crystal  functional  remark  log10 of the forward rate constant in s⁻¹ at 200 °C, per site at unit coverages  log10 of the forward rate constant in s⁻¹ at 300 °C, per site at unit coverages  log10 of the forward rate constant in s⁻¹ at 400 °C, per site at unit coverages  log10 of the site-normalized backward rate constant in s⁻¹ at unit coverages, 300 °C
c-[C(CC)CHCHCHCHCH]* + O* → c-[C(CC)CCHCHCHCH]* + OH* on Mo(111)  harmonic transition-state theory on rev-vdW-DF2  this method missed its lab check on barriers  1.4  3.5  4.9  5.7